Computed values

| Crystal | System | Theory | Remark | Segregation energy from a substitutional site in bulk TiSi2 (negative if bound) (most stable site) [eV] |
|---|---|---|---|---|
| Cl substituting for Si at the (101) twin boundary in C54 TiSi2 | one solute atom per 0.80 nm², with a the shortest axis and c the longest | DFT (PBEsol) | not checked against measurements | 0.07 |